DFT results

Q: What does transition-state theory on HSE06-D3(BJ)//r2SCAN+rVV10 with a CCSD(T) cluster correction give for the reaction Si2H6(g) → Si2H5* + H* (dissociative adsorption) at the two atoms of one dimer (bare Si and bare Si) on otherwise bromine-terminated Si(001) 2x1 surface (surface supercell of 2.36 nm²) (remark: r2SCAN+rVV10 missed its lab check on barriers)?
A: The decadic logarithm of the rate per available site in 1/s, from the gas phase over the barrier, at 1 Torr and 400 °C is 3.5, the decadic logarithm of the rate per available site in 1/s, from the gas phase over the barrier, at 1 Torr and 600 °C is 3.0, the decadic logarithm of the rate per available site in 1/s, from the gas phase over the barrier, at 1 Torr and 800 °C is 2.8, the decadic logarithm of the rate per available site in 1/s, from the gas phase over the barrier, at 1 Torr and 1000 °C is 2.7, the log10 of the rate coefficient in s⁻¹ for crossing the barrier out of the adsorbed state at 400 °C is 10.4 and the log10 of the rate coefficient in s⁻¹ for crossing the barrier out of the adsorbed state at 600 °C is 10.8.